DFT results

Ta2DyRb3O8 [P-3m1, trigonal] / DFT-r2SCAN / hole mass (in the ab plane) 4.8 m_e / hole mass (along c) 4.2 m_e
NbRbCs2Br8 [P2/m, monoclinic] / r2SCAN+rVV10 / hole mass (at 8° from the normal to the ab plane) 1.9 m_e / hole mass (at 8° from a) 9.3 m_e
CrAgSrTe3 [P2_1/m, monoclinic] / r2SCAN+rVV10 / hole mass (along b) 0.18 m_e / hole mass (at 3° from the normal to the bc plane) 0.89 m_e / hole mass (at 3° from c) 2.5 m_e
Cs3BiF6 [P21/c] / DFT-r2SCAN / hole mass (along b) 3.6 m_e / hole mass (at 2° from a) 4.0 m_e / hole mass (at 2° from the normal to the ab plane) 5.0 m_e
U3LaRb4Te8 [R-3m, rhombohedral] / r2SCAN+rVV10 / hole mass (in the ab plane) 0.67 m_e
AgFr5PoO2 [P4/mmm, tetragonal] / r2SCAN+rVV10 / hole mass (in the ab plane) 1.2 m_e / hole mass (along c) 47 m_e
NH4CdPO4·H2O [Pnma, orthorhombic] / r2SCAN+rVV10 / hole mass (along b) 1.4 m_e / hole mass (along c) 7.5 m_e
TlTmCdCl6 [P-31c] / r2SCAN+rVV10 / hole mass (in the ab plane) 1.9 m_e / hole mass (along c) 0.84 m_e
LiAgPdCl6 [P42nm] / DFT-r2SCAN / hole mass (in the ab plane) 2.4 m_e / hole mass (along c) 8.1 m_e
Pu3ZnK2O12 [P-1, triclinic] / DFT-r2SCAN / hole mass (at 11° from [10−1]) 12 m_e
Cu3Ca2O5 [Cmmm, orthorhombic] / DFT-r2SCAN / hole mass (along a) 0.33 m_e / hole mass (along b) 1.1 m_e
Rb2PbHf3O8 [R3m] / DFT-r2SCAN / hole mass (in the ab plane) 6.1 m_e / hole mass (along c) 1.6 m_e
NaCrS2O8 [P-3, trigonal] / r2SCAN+U / hole mass (in the ab plane) 9.6 m_e / hole mass (along c) 9.5 m_e
NpCeNa2Cl8 [P-1, triclinic] / r2SCAN+U / hole mass (at 3° from [110]) 16 m_e
CuCd2TeO6 [C2/m] / DFT-r2SCAN / hole mass (along b) 1.7 m_e / hole mass (at 7° from c) 1.9 m_e / hole mass (at 7° from the normal to the bc plane) 22 m_e
VFeMg14O16 [Pmmm, orthorhombic] / r2SCAN+U / hole mass (along b) 33 m_e / hole mass (along a) 41 m_e
BiY3O6 [R-3, rhombohedral] / DFT-r2SCAN / hole mass (in the ab plane) 3.6 m_e / hole mass (along c) 1.5 m_e
ZrEr2S5 [Pnma, orthorhombic] / DFT-r2SCAN / hole mass (along c) 0.54 m_e / hole mass (along b) 0.84 m_e / hole mass (along a) 0.92 m_e
LiTlDyCl5 [C2/c] / r2SCAN+rVV10 / hole mass (at 18° from the normal to the bc plane) 0.63 m_e / hole mass (along b) 2.4 m_e / hole mass (at 18° from c) 8.7 m_e
Nb10BaSiO19 [P6_3, hexagonal] / DFT-r2SCAN / hole mass (in the ab plane) 7.8 m_e / hole mass (along c) 9.1 m_e
ZrTe2Br5 [C2/m, monoclinic] / r2SCAN+rVV10 / hole mass (at 11° from the normal to the ab plane) 1.4 m_e / hole mass (along b) 1.5 m_e / hole mass (at 11° from a) 7.7 m_e
C25H25BrO5 [P1, triclinic] / r2SCAN+rVV10 / hole mass (at 11° from [11−1]) 9.4 m_e
AlMnY3S7 [P6_3, hexagonal] / DFT-r2SCAN / hole mass (in the ab plane) 3.0 m_e / hole mass (along c) 2.3 m_e
Mg2K3H7 [I4/mmm, tetragonal] / DFT-r2SCAN / hole mass (in the ab plane) 0.81 m_e / hole mass (along c) 18 m_e
AgSn2P3O12 [R-3, rhombohedral] / DFT-r2SCAN / hole mass (in the ab plane) 26 m_e / hole mass (along c) 30 m_e
C32H34 [P-1, triclinic] / r2SCAN+rVV10 / hole mass (along b) 8.7 m_e
CrPaTe4 [C2/m] / r2SCAN+rVV10 / hole mass (at 20° from the normal to the bc plane) 0.85 m_e / hole mass (along b) 1.4 m_e / hole mass (at 20° from c) 1.9 m_e
TiGaTl2Cl6 [P-1, triclinic] / r2SCAN+U+rVV10 / hole mass (at 9° from [110]) 2.2 m_e / hole mass (at 10° from [1−10]) 4.4 m_e / hole mass (at 4° from the normal to the ab plane) 18 m_e
PuAcCs2S4 [P2/m, monoclinic] / r2SCAN+rVV10 / hole mass (along b) 2.6 m_e / hole mass (at 6° from a) 5.0 m_e / hole mass (at 6° from the normal to the ab plane) 17 m_e
C2H6KO10P2V2 [P-1] / r2SCAN+U+rVV10 / hole mass (at 13° from [11−1]) 20 m_e
Rb2ZnSnSe4 [I-42m] / r2SCAN+rVV10 / hole mass (in the ab plane) 1.0 m_e / hole mass (along c) 1.2 m_e
NbCa7Si2N9 [P2_1/m, monoclinic] / DFT-r2SCAN / hole mass (along b) 0.67 m_e / hole mass (at 33° from c) 1.3 m_e / hole mass (at 33° from the normal to the bc plane) 26 m_e